HSE06 run on TlGeF5 (space group C2/c) finished: calculated direct gap E_g^dir = 5.65 eV, calculated electronic band gap E_g with SOC included = 5.53 eV
r²SCAN run on Ni₅Cu₃ (space group R-3m, No. 166) finished: largest atomic magnetic moment = 0.63 μ_B, magnetization = 0.36 T, abs((N_↑ − N_↓)/(N_↑ + N_↓)) at E_F = 62 %, energy of the lowest non-ferromagnetic order relative to the ferromagnetic state = 20 meV per magnetic atom
r²SCAN run on PuCu₄Ga (space group Cmmm, No. 65) finished: elongation of the Wulff shape = 1.01, area-averaged γ of the equilibrium crystal shape (ECS) = 1.387 J/m²
r2SCAN, without spin-orbit coupling, over all directions run on 2H beta-copper(I) thiocyanate finished: effective mass of electrons = 0.86 m₀
r²SCAN run on ScHf₃N (111) (space group Pm-3m, No. 221) finished: electron work function = 4.15 eV
r²SCAN run on In₄Se₅S (space group P1, No. 1) finished: magnetic moment per atom = 0.00 Bohr magnetons per atom
r²SCAN run on Cu6Zn3As4S12 (space group P1), neutral S vacancy, S-rich finished: defect formation energy = 1.87 eV
r2SCAN+rVV10 run on Hg₄CdSe₅ (space group I-4m2, No. 119) finished: bulk modulus = 52 GPa
r²SCAN run on KCuPdSe₅ (001) (space group P2₁/m, No. 11) finished: ionization potential = 3.77 eV
HSE06 run on ZnIn₂SnP₄ (space group I-4, No. 82) finished: calculated direct gap E_g^dir = 1.46 eV
GGA-PBEsol run on gold (Au) finished: shear modulus of elasticity = 24 GPa, elastic modulus (E) = 68 GPa [measured: shear modulus = 27 GPa (fcc), Young's modulus = 78 GPa (293 K)]
r²SCAN run on Cs3BP2 (space group C2/c) finished: magnetic moment per atom = 0.00 Bohr magnetons per atom